Computed values

At the r2SCAN meta-GGA level, ZrHfNbN3 (zirconium hafnium niobium nitride) in P3m1 (-0.75% isotropic strain within the (0001) plane) shows a V/N of 11.4 Å³ per atom.
According to DFT (PBEsol), Al4SnO8 (aluminum tin oxide) in C2/m has an effective mass of electrons of 0.40 m_0.
According to HSE03, Nb3Mo intermetallic in Immm has a calculated band gap of 0.00 eV.
According to HSE06 hybrid DFT, ZnMoN2 (zinc molybdenum nitride) in P63/mmc has a V/N of 9.7 Å³ per atom.
At the optB88-vdW level, RbAg2AuS2 (rubidium silver gold sulfide) in C2/m ((010) plane strained biaxially by +1.6%, remaining dimensions unchanged) (remark: doubtful: it relaxed to a cell whose proportions differ from the given one's by over 8%) shows a strain energy of 1.447 meV atom⁻¹ and a half-trace of the in-plane stress tensor (compression negative) of 0.518 GPa.
At the DFT (PBEsol) level, TiTaNb2 in Pmmm (on the lattice of TiTaW2) shows an electron-phonon resistivity at 300 K of 24.0 μΩ cm.
At the HSE06 hybrid DFT level, CsScS2 (cesium scandium sulfide) in P63/mmc shows a minimum optical phonon frequency ω_min at the Γ point (imaginary modes negative) of 47.78 cm-1.
According to r2SCAN meta-GGA, Cd1 Mg1 Se2 Te4 Zn4 in C222 (sheared by +3.6% between the [100] and [010] axes) has a minimum optical phonon frequency ω_min at the Γ point (imaginary modes negative) of 43.08 cm-1, a one-third of the trace of the high-frequency dielectric tensor of 6.897 and a directionally averaged long-wavelength refractive index of 2.626.